According to PW91, Au5Sb in R32 has a bulk modulus B of 136 GPa.
At the PBEsol level, cesium tin iodide in Pm-3m (lattice fixed to that of CsSnBr3) shows a bulk modulus B of 40 GPa.
At the PET-MAD-S 1.6 (machine-learned potential) level, IrInAs in F-43m shows a bulk modulus B of 128 GPa.
At the PBEsol level, HfGeN2 in P4/mmm shows a bulk modulus B of 205 GPa.
In experiments on PbSe (Fm-3m), the bulk modulus is 54 GPa (cubic, from single-crystal elastic constants). According to PET-MAD-S 1.6 (machine-learned potential), rock-salt lead selenide has a bulk modulus B of 48 GPa.
At the LDA level, Al4P3N in P-43m shows a bulk modulus B of 106 GPa.
At the PET-OMat-S (machine-learned potential) level, Mg10LiPb in P-62m shows a bulk modulus B of 32 GPa.
According to PBE, CsGeBrI2 in Cm has a bulk modulus B of 8 GPa.
In the lab, Ge (Fd-3m) shows a bulk modulus of 75 GPa (diamond, single crystal, adiabatic). According to GFN1-xTB (tight binding), diamond-cubic Ge in Fd-3m has a bulk modulus B of 70 GPa.
According to Stillinger-Weber (force field), ordered Cd0.2Hg0.8Te in I-4m2 has a bulk modulus B of 42 GPa.
At the MACE-MPA-0 (machine-learned potential) level, Sr3HfSn2O9 in P4/mmm shows a bulk modulus B of 147 GPa.
As measured, HfO2 (PbCl2 type, Pnma) has a bulk modulus of 340 GPa. According to LDA, rutile hafnium oxide has a bulk modulus B of 243 GPa.
At the SevenNet-l3i5 (machine-learned potential) level, FePtPdNi in Pmmm shows a bulk modulus B of 172 GPa.
According to SevenNet-l3i5 (machine-learned potential), CrMnSe2 in P4/mmm has a bulk modulus B of 42 GPa.
At the PET-OMat-S (machine-learned potential) level, CuNiSe2 in P3m1 shows a bulk modulus B of 73 GPa.
Measurements on Ru (hcp, P63/mmc) find a bulk modulus of 327 GPa. According to LDA, fcc ruthenium has a bulk modulus B of 363 GPa.
At the PET-MAD-S 1.6 (machine-learned potential) level, yttrium nitride in Fm-3m (lattice fixed to that of ScN) shows a bulk modulus B of 408 GPa.
According to PET-OMat-S (machine-learned potential), Fe2PtNi in Cmmm has a bulk modulus B of 180 GPa.
According to SevenNet-l3i5 (machine-learned potential), ordered Sn0.2Si0.8C in I-4 has a bulk modulus B of 190 GPa.
According to PET-OMat-S (machine-learned potential), TaVN2 in Pmm2 has a bulk modulus B of 332 GPa.
According to PET-OMat-S (machine-learned potential), Mg4MoN4 in P-43m has a bulk modulus B of 129 GPa.
According to PET-MAD-S 1.6 (machine-learned potential), NbMoN2 in P-6m2 has a bulk modulus B of 264 GPa.
At the PBE level, KLaHf2O6 in Fm-3m shows a bulk modulus B of 169 GPa.
According to PBEsol, Sr3PCl3 in Pm-3m has a bulk modulus B of 37 GPa.